RPBE//r2SCAN+rVV10 predicts that the etch step CF3I(g) → CF3 (on 1 O) + I (on 1 Ge) (CF3I breaking its C-I bond) on bare (110) surface of rutile GeO2 (computational cell spanning 1.07 nm² in the surface plane) (remark: not checked against measurements; sensitive to the slab's thickness) has an adsorption energy before reaction (negative if bound) of 0.14 eV and a reaction energy (from the separated reactants to the product) of -0.36 eV.
DFT-r2SCAN gives an In atom (bonded to 6 O at 2.11 to 2.30 Å) in a-InZnO (In:Zn = 1:1) (non-defective cell, melt-quench realization 6) (remark: such values missed their lab check, which had only other elements; a learned potential made the glass) a quadrupole coupling C_Q of ¹¹⁵In of 199 MHz and a field-gradient asymmetry η of 0.45.
r2SCAN with HSE06 band edges predicts that nickel on the aluminum site in ordered Ga0.875Al0.125As in F-43m (ordered alloy) (remark: spin-orbit coupling matters here, and is left out; less sure for a partly filled d or f shell; a charge may not be stable; this method missed its lab check) has a transition level above valence band (-1/-2) of 1.30 eV and a transition level below conduction band (-1/-2) of 0.19 eV.
r2SCAN with a full core hole gives an O atom (neighbours Zn at 2.13 Å (which has 4 O), In at 2.16 Å (5 O), In at 2.16 Å (4 O), In at 2.28 Å (5 O); 2.83 Å from the defect) at an O vacancy (charge +2; the missing O was bonded to 3 In; nearest metals In at 2.2 Å, In at 2.3 Å, In at 2.4 Å, Zn at 2.8 Å and Ga at 3.4 Å) in melt-quenched amorphous InGaZnO4 (quench rate 3 K/ps) (broadened by 1 eV, energy scale aligned to the experimental peak of ZnO) (remark: not checked against measurements; a learned potential made the glass; includes a lasting rearrangement of the glass) a peak cross-section of the O K-edge absorption (1st of 2 peaks) of 1.11 Mb and a peak cross-section of the O K-edge absorption (2nd of 2 peaks) of 0.92 Mb.